First-principles data

WC run on HfTi4Al2C3 in R3m, point defect Nb_{Hf}, 1 in 4 finished: N(E) within ~0.4 eV of E_F = 0.354 states/eV per atom
DFT-HSE06 run on ScZrPSe in R3m, point defect V_{Se}^{0}, 52-atom cell finished: N(E) within ~0.4 eV of E_F = 0.291 states/eV per atom
DFT-PBEsol run on Ta5Si3 in Fmmm, point defect Cr_{Si} (9-fold site), 1 in 12 finished: N(E) within ~0.4 eV of E_F = 0.456 states/eV per atom
HSE12s run on HfZr6N7 in C2/m, point defect Hf_{Zr}^{0} (site 3 of 3), 28-atom cell finished: N(E) within ~0.4 eV of E_F = 0.270 states/eV per atom
DFT-r2SCAN run on cubic Laves phase TiCo2 finished: N(E) within ~0.4 eV of E_F = 1.293 states/eV per atom
SOGGA11 run on Hf2Si in I4/mcm, point defect Nb_{Hf}, 6.25% Nb finished: N(E) within ~0.4 eV of E_F = 0.460 states/eV per atom
r2SCAN+SOC run on Nb4Pd5 in I4/mmm finished: N(E) within ~0.4 eV of E_F = 0.785 states/eV per atom
DFT-PBEsol run on CrPt2Au in P4/mmm finished: N(E) within ~0.4 eV of E_F = 0.847 states/eV per atom, spin polarisation near the Fermi level = 73.97 %, maximum local spin moment = 3.026 Bohr magnetons
HISS run on Sr2AgGeSi2 in Fmmm, neutral Ge-on-Si antisite, 24-atom cell finished: N(E) within ~0.4 eV of E_F = 0.129 states/eV per atom
DFT (LDA) run on CaZnGe in P63/mmc, point defect Ni_{Zn}, 1 in 8 finished: N(E) within ~0.4 eV of E_F = 0.364 states/eV per atom
r2SCAN+SOC run on Ba2Ag4BiAs3 in P-4m2, point defect Ag_{As}^{0} (4-fold site), 30-atom cell finished: N(E) within ~0.4 eV of E_F = 0.264 states/eV per atom
DFT-PBEsol run on Co16Ga15Ni in Fm-3m finished: N(E) within ~0.4 eV of E_F = 0.660 states/eV per atom
HSE12s run on YRuIrSi2 in I-4m2, point defect V_{Ru}^{0}, 25-atom cell finished: N(E) within ~0.4 eV of E_F = 0.311 states/eV per atom
GFN1-xTB (tight binding) run on PtSnNb2S8, 2D sheet finished: N(E) within ~0.4 eV of E_F = 0.588 states/eV per atom
BEEF-vdW run on YHf5N6 in C2/m finished: N(E) within ~0.4 eV of E_F = 0.279 states/eV per atom
v2-sregTM run on CaNiSb2 in P4/nmm, point defect Sb_{Ni}^{0}, 32-atom cell finished: N(E) within ~0.4 eV of E_F = 0.499 states/eV per atom
DFT-r2SCAN run on Ti2CoNi2Si4 in P-3m1, point defect Si_{Ni}^{0}, 36-atom cell finished: N(E) within ~0.4 eV of E_F = 0.308 states/eV per atom
DFT-PBEsol run on IrGe4 in P3121, point defect Fe_{Ir}, 1 in 6 finished: N(E) within ~0.4 eV of E_F = 0.280 states/eV per atom
DFT-HSE06 run on Ba2NiGe in R3m, point defect V_{Ba}^{0} (site 2 of 2), 28-atom cell finished: N(E) within ~0.4 eV of E_F = 0.653 states/eV per atom
DFT-PBEsol run on Y2TaNbSi2 in P-4m2, neutral H interstitial, 24-atom cell finished: N(E) within ~0.4 eV of E_F = 0.679 states/eV per atom
DFT-PBEsol run on Ta6NbN7 in Pm, point defect Hf_{Ta} (site 2 of 3), 1 in 12 finished: N(E) within ~0.4 eV of E_F = 0.236 states/eV per atom
DFT-r2SCAN run on Ta8V in I4/mmm, point defect Sc_{Ta} (14-fold site), 1 in 24 finished: N(E) within ~0.4 eV of E_F = 1.350 states/eV per atom
DFT-HSE06 run on Ta2AlC MAX phase, point defect Ca_{Ta}, 1 in 16 finished: N(E) within ~0.4 eV of E_F = 0.239 states/eV per atom
DFT-HSE06 run on TiAl3 in I4/mmm, point defect La_{Ti} (site 2 of 2), 25% La finished: N(E) within ~0.4 eV of E_F = 0.327 states/eV per atom